Computed values

With TASK, we obtain for PbSrF₆ [No. 166] a calculated E_gap of 4.62 eV.
With r²SCAN, we obtain for HfMgSiO₅ [No. 15] a ΔEf of -3.26 eV per atom.
With HSE12, we obtain for Ba2PdGe [R3m] a DOS within ~0.2 eV of EF of 0.373 states/eV per atom and an average vF of 4.741 10⁵ m/s.
Calculations on SnCuPd₂ [No. 123] with r²SCAN-L yield a ΔEf of -0.32 eV per atom.
With AM05, we obtain for NiPtBaAs₂ [No. 119] a calculated E_gap of 0.00 eV.
With PBEsol, we obtain for TaGe₂ [No. 129] a ρλ figure of merit for c-axis transport of 47.08 10⁻¹⁶ Ω m² and a ΔE (vs. P6222 phase) of 106.4 meV/atom.
Calculations on Co3PtN [Pm-3m] (+1% biaxial strain in the (001) plane) with vdW-DF-cx yield a magnetic moment of 1.00 Bohr magnetons per atom.
Calculations on NbNa₃S₂Se₂ [No. 42] with LDA yield a ΔEf of -1.05 eV per atom.